{"formula": "Cu3Co7", "sg": "No. 38", "case": "+1% axial strain in the [010] direction", "xc": "DFT-PBEsol", "volume per atom [Å3/atom]": 10.7}
{"formula": "TiCr2Ge6", "sg": "C222", "case": "-1.5% biaxial strain in the (001) plane", "xc": "BLYP", "remark": "doubtful", "N(E) within ~0.2 eV of EF [states/eV per atom]": 0.442, "electron spin polarization in an energy window around EF [%]": -0.53}